DFT results

compound & system & theory & remark & result \\
\hline
SiMe2(NMe2)2 adsorbed on bare Mo(110) & coverage 0.89 per nm², intact & r2SCAN+rVV10 & at best metastable, as a reacted form is lower in r2SCAN+rVV10 & net Bader charge on the adsorbate -0.15 e; work function change on adsorption -1.79 eV \\
aqueous-phase [Ni(C2H3O2)(OH)(H2O)4] & octahedral, triplet, ligand bound by 1 carboxyl O; ligand, in any protonation state: acetate & ωB97M-V/SMD//B3LYP-D4 with no outer waters & - & HOMO energy -9.355 eV; LUMO energy (may be a diffuse state) 0.626 eV; continuum solvation energy -154.2 kJ/mol; dipole moment 4.06 D \\
bare alpha-Al2O3 (0001) & Zr atom (bonded to 4 N, and to 3 O of the surface) of intact adsorbed Zr(NEtMe)4, coverage 0.73 per nm² & r2SCAN ΔSCF on r2SCAN+rVV10 geometries & not checked against measurements; less sure for a transition metal in a compound & core-level Zr 3d5/2 binding-energy shift (relative to Zr bonded to 4 N in gaseous Zr(NEtMe)4) 1.80 eV; initial-state part of the Zr 3d5/2 shift (relative to Zr bonded to 4 N in gaseous Zr(NEtMe)4) 2.76 eV; final-state (screening) part of the Zr 3d5/2 shift (relative to Zr bonded to 4 N in gaseous Zr(NEtMe)4) -0.96 eV \\
amorphous HfO2 with 6.7 OH per 100 Å² of surface & reaction O-[C6H11]* + Ru(EtCp)2 → O-Ru(EtCp)* + [C6H11]EtCp (Ru(EtCp)2 = bis(ethylcyclopentadienyl)ruthenium) at a full inhibitor layer of 3-hexyne (bound by hexyne + H* → C6H11*; 2.5 per nm²), 1.19 nm² cell & optB88-vdW//r2SCAN+rVV10 & not checked against measurements; one patch of a glass that a learned potential made & reaction energy (from the separated reactants to the adsorbed products) 1.02 eV \\